Computed values

r²SCAN+U run on TiCs2Cl4 (Pnma, No. 62) (remark: the magnetic order is undecided) finished: magnetization M = 0.3 μ_B/atom
r²SCAN+rVV10 run on InRh (P4/mmm, No. 123) finished: magnetization M = 0.0 μ_B/atom
r²SCANh run on Os4Y5Ca7O24 (P1, No. 1) finished: magnetization M = 0.0 μ_B/atom
r2SCAN meta-GGA run on TcAl7Ag8F32 (P-1, No. 2) (remark: the magnetic order is undecided) finished: magnetization M = 0.0 μ_B/atom
r2SCAN meta-GGA run on Pt3NiWV (Pmm2, No. 25) finished: magnetization M = 0.0 μ_B/atom
r2SCAN meta-GGA run on LiGd2SiB3O10 (P21) finished: magnetization M = 0.0 μ_B/atom
r²SCAN+U run on CoCaSi2O6 (C2/c, No. 15) finished: magnetization M = 0.0 μ_B/atom
r2SCAN meta-GGA run on Rh4CsGeSiAs (P4/mmm, No. 123) finished: magnetization M = 0.0 μ_B/atom
r2SCAN meta-GGA run on YLF (I-43d, No. 220) finished: magnetization M = 0.0 μ_B/atom
r2SCAN meta-GGA run on Zn2Ir4NiMg (Pmn2_1, No. 31) finished: magnetization M = 0.0 μ_B/atom
r2SCAN meta-GGA run on CsRh10Al8Te2 (P4/mmm) finished: magnetization M = 0.0 μ_B/atom
r²SCAN+U run on Mo7Si16PO48 (P1, No. 1) (remark: the magnetic order is undecided) finished: magnetization M = 0.0 μ_B/atom
r2SCAN meta-GGA run on antifluorite potassium selenide finished: magnetization M = 0.0 μ_B/atom
r²SCAN+U run on ceria (CeO2) (Fm-3m, No. 225) finished: magnetization M = 0.0 μ_B/atom
r²SCAN+rVV10 run on Sn2HfMg2Se8 (P2_12_12_1, No. 19) finished: magnetization M = 0.0 μ_B/atom
r2SCAN meta-GGA run on Nb4Ga19ZnPO40 (P1, No. 1) finished: magnetization M = 0.0 μ_B/atom
r2SCAN meta-GGA run on HfTiMo (P3m1) (remark: the magnetic order is undecided) finished: magnetization M = 0.0 μ_B/atom
r²SCAN+rVV10 run on IrAgTe4 (P2/m, No. 10) finished: magnetization M = 0.0 μ_B/atom
r2SCAN meta-GGA run on LaCa5Ge3 (Imm2, No. 44) finished: magnetization M = 0.0 μ_B/atom
r2SCAN meta-GGA run on lithium aluminate (I-42d, No. 122) finished: magnetization M = 0.0 μ_B/atom
r2SCAN meta-GGA run on Ni2Pd2Pt (R-3m) finished: magnetization M = 0.0 μ_B/atom
GGA-PBEsol run on bismuth titanate (P-1, No. 2) finished: magnetization M = 0.0 μ_B/atom
r2SCAN meta-GGA run on RuFeP (P-62m, No. 189) finished: magnetization M = 1.0 μ_B/atom
r2SCAN meta-GGA run on Hg7TiMg8 (P4mm, No. 99) (remark: the magnetic order is undecided) finished: magnetization M = 0.1 μ_B/atom
r²SCAN+U run on Ti7O9 (C2/m, No. 12) finished: magnetization M = 0.0 μ_B/atom
r2SCAN meta-GGA run on RuH (Fm-3m) finished: magnetization M = 0.0 μ_B/atom
r2SCAN meta-GGA run on CuPt3O4 (Pmmm) (remark: the magnetic order is undecided) finished: magnetization M = 0.0 μ_B/atom
r2SCAN meta-GGA run on In2SiO4 (Fd-3m, No. 227) finished: magnetization M = 0.0 μ_B/atom
r2SCAN meta-GGA run on InBiO4 (P2/c, No. 13) finished: magnetization M = 0.0 μ_B/atom
r²SCAN+U run on strontium nickelate (P6_322, No. 182) finished: magnetization M = 0.0 μ_B/atom
r²SCAN+U run on Na3Fe3Te2O12 (Ia-3d) (remark: the magnetic order is undecided) finished: magnetization M = 0.0 μ_B/atom
r2SCAN meta-GGA run on Ti15O14N7 (R3, No. 146) finished: magnetization M = 0.0 μ_B/atom